First-principles data

crystal & symmetry & case & method & remark & result \\
\hline
Mn1 Sb1 Ti1 & P4/nmm, No. 129 & - & PBEsol & - & elastic constant C33 235.1 GPa; elastic constant C44 22.67 GPa; Poisson's ratio (Hill average) 0.329; longitudinal speed of sound in a polycrystal 5.048 km/s; transverse speed of sound in a polycrystal 2.546 km/s; elastic Debye temperature 332.8 K \\
americium trichloride & P63/m, No. 176 & neutral O_i center, 24-atom cell & r2SCAN & doubtful: the cell isn't fully relaxed & density of states within about 0.4 eV of the Fermi level 0.607 states/eV per atom; spin polarisation near the Fermi level 100 %; net spin moment of the cell 34 μB; largest spin moment on one atom 5.874 μB \\
Al2 As1 Ga2 N3 & P1, No. 1 & - & PBEsol & - & density of states within about 0.4 eV of the Fermi level 0.062 states/eV per atom \\
F3 In2 & C2/m, No. 12 & (110) surface plane, 8.2 Å film & HSE06 & - & calculated smallest direct gap 3.119 eV \\
CsRb4I5 & R-3m & Tl substituting for Rb (site 2 of 2), 1 in 12 & PBEsol & - & substitution energy 1.86 eV \\
Al2 Co1 Nb4 Ru3 & C2, No. 5 & - & PBEsol & - & density of states within about 0.4 eV of the Fermi level 0.895 states/eV per atom; highest zone-centre vibration of the computed cell 399.3 cm⁻¹ \\
Al2 Au1 Zr2 & P4/mbm, No. 127 & - & HSE06 & - & density of states within about 0.2 eV of the Fermi level 0.229 states/eV per atom \\
Cu1 Ni4 Pt5 & P4/mmm, No. 123 & (110) surface plane, 7.6 Å film & r2SCAN & - & surface energy 2.20 J/m2 \\
Ca1 Rh2 Y1 & P4/mmm, No. 123 & - & r2SCAN & - & lattice constant a 3.402 Å; lattice constant c 6.859 Å \\
Zn2Ga3Al6 & R-3m & - & PBEsol & - & density of states within about 0.4 eV of the Fermi level 0.369 states/eV per atom \\
As1 Nb2 P1 & C2, No. 5 & Zr_Nb center (site 3 of 5), 1 in 16 & r2SCAN & doubtful & calculated gap between filled and empty levels 0.000 eV \\
Cd2GeSe4 & I-4 & neutral Cd-on-Ge antisite, 35-atom cell, from the pure elements & SevenNet-0 (machine-learned potential) & - & formation energy 0.76 eV \\